compound & system & functional & remark & heat of reaction at 298 K (ΔH) [eV] \\
\hline
reaction Ti(N(CH3)2)2Cl2(g) + 1/2 [AlCl3]2(g) + 5/2 H2(g) → TiAl(s) + HN(CH3)2(g) + CH3NCH2(g) + 5 HCl(g) & - & ωB97M(2) with measured sublimation enthalpies and rev-vdW-DF2's formation energy of the solid & the same calculation in ωB97M-V missed its lab check & 7.36 \\
formation of W(s), C$_6$H$_6$(g) and 3 C$_2$H$_4$(g) from W(C$_6$H$_6$)$_2$(g) and 3 H$_2$(g) & - & ωB97M(2) with measured sublimation enthalpies & the same calculation in ωB97M-V missed its lab check & -0.90 \\
reaction TiCpCl3(g) + 7 SiH2I2(g) → TiSi2(s) + 7/2 SiI4(g) + 3/2 SiCl2(g) + 5/2 C2H2(g) + 7 H2(g) & - & ωB97M-V with measured sublimation enthalpies and rev-vdW-DF2's formation energy of the solid & this method missed its lab check & 6.70 \\
reaction Ni(iPr-amd)2(g) + Si2H6(g) → NiSi2(s) + 6 C2H2(g) + 4 HCN(g) + 12 H2(g) & iPr-amd: N,N'-diisopropylacetamidinate & ωB97M(2) with measured sublimation enthalpies and rev-vdW-DF2's formation energy of the solid & the same calculation in ωB97M-V missed its lab check & 19.90 \\
reaction Ni(acac)2(g) + 21/5 chd(g) → Ni(s) + 21/5 C6H6(g) + 3 C2H4(g) + 4 CO(g) + 26/5 H2(g) & acac: acetylacetonate, chd: 1,3-cyclohexadiene & ωB97M(2) with measured sublimation enthalpies & the same calculation in ωB97M-V missed its lab check & 4.21 \\
reaction Cu(P(CH3)3)(acac)(g) + 3 Al(CH3)3(g) → CuAl2(s) + Al(acac)(CH3)2(g) + P(CH3)3(g) + 7 CH3(g) & acac: acetylacetonate & CCSD(T) with measured sublimation enthalpies and rev-vdW-DF2's formation energy of the solid & - & 9.23 \\
reaction Co(Me-amd)2(g) + Si2H6(g) → CoSi2(s) + 2 CH3CHNCH3(g) + 2 HCN(g) + 4 H2(g) & Me-amd: N,N'-dimethylacetamidinate & ωB97M(2) with measured sublimation enthalpies and rev-vdW-DF2's formation energy of the solid & the same calculation in ωB97M-V missed its lab check & 0.11 \\
reaction Ir(MeCp)(chd)(g) + 9/4 N2H4(g) → Ir(s) + C6H6(g) + 9/2 HCN(g) + 15/4 H2(g) + 3/2 CH4(g) & chd: 1,3-cyclohexadiene & CCSD(T) with measured sublimation enthalpies & - & 1.47 \\
reaction Mo(N(CH3)2)4(g) + 8 O2(g) → Mo(s) + 8 CO2(g) + 12 H2(g) + 2 N2(g) & - & CCSD(T) with measured sublimation enthalpies & - & -33.63 \\
reaction 5 Mo(N(CH3)2)4(g) + 3 SiH4(g) → Mo5Si3(s) + 16 HN(CH3)2(g) + 4 CH3NCH2(g) & - & ωB97M-V with measured sublimation enthalpies and rev-vdW-DF2's formation energy of the solid & this method missed its lab check & -11.42 \\
reaction ScCp2Cl(g) + 5/2 SiH3N(CH3)2(g) → ScSi(s) + 25/4 C2H4(g) + SiH3Cl(g) + 5/2 HCN(g) + 1/2 SiH4(g) & - & CCSD(T) with measured sublimation enthalpies and rev-vdW-DF2's formation energy of the solid & - & 7.17 \\
reaction 5 Ti(CH3)2Cp2(g) + 6 SiH3Cl(g) → Ti5Si3(s) + 10 CpH(g) + 3 SiH2Cl2(g) + 5 C2H4(g) + 6 H2(g) & - & CCSD(T) with measured sublimation enthalpies and rev-vdW-DF2's formation energy of the solid & - & 7.26 \\